Task: estimate the DFT-HSE06 result for S on O's site next to Zr on Si's site in α-quartz SiO2 in P3221 (net spin 1 μB at charge +1 and 0 μB at charge 0) (remark: it has rearranged away from the named sites).
Answer: (+1/0) level relative to the valence band maximum 2.23 eV and donor ionization energy (+1/0) 5.59 eV

Q: What does DFT-r2SCAN give for one S atom captured by the Al monovacancy in RhAl in No. 221 (sulfur with 8 Rh and 5 Al in its coordination shell)?
A: The shortest sulfur-rhodium distance is 2.39 Å, the shortest sulfur-aluminum distance is 2.65 Å and the off-center displacement of S from the vacancy at the nearest ideal Al site is 0.38 Å.